Compound	System	Functional	Remark	Impurity segregation energy with respect to a substitutional lattice site in bulk TiSi2 (negative if bound) [eV]
Mo substituting for Ti at the (113) twin boundary in C54 TiSi2	substituting for Ti 0.5 Å from the boundary plane, one solute atom per 0.72 nm², with a the shortest axis and c the longest	DFT (r2SCAN)	not checked against measurements	0.31